compound & space group & functional & result \\
\hline
ZnZr2Y & P4mm & r²SCAN & ε2^inter(0.5 eV) 72; ε2^inter(0.75 eV) 50; ε2^inter(1 eV) 40; ε2^inter(1.25 eV) 32; ε2^inter(1.5 eV) 28; ε2^inter(2 eV) 17 \\
SrAg2In2 & I4/mmm & r²SCAN & Vzz(Sr) 2.81 ×10²¹ V/m²; EFG asymmetry parameter η at the Sr site 0.00; magnitude of e²qQ/h at the Sr site 20.7 MHz; position of the highest-frequency peak in the strontium NQR spectrum 3.46 MHz; Vzz(Ag) -2.58 ×10²¹ V/m²; EFG asymmetry parameter η at the Ag site 0.00 \\
IrRhP & F-43m & r²SCAN & elastic constant C11 573 GPa; elastic constant C12 126 GPa; elastic constant C44 56.3 GPa \\
Mg6Ca2Ge3 & P-62m & r²SCAN & DOS(EF) 0.28 per eV per atom \\